DFT results

At the RPBE level, substitutional Al on the Ru site at the 52.2° Σ75 (3 4̄ 0)/(2 1̄1 10) asymmetric grain boundary in CsCl-type RuAl (lowest-energy of the configurations sampled, 5.99 antisite atoms nm⁻²) (remark: not checked against measurements; a lower structure may exist; may depend on the cell's size) shows a mean energy change per antisite atom on segregation from a substitutional site in bulk RuAl (negative if bound) of -0.66 eV.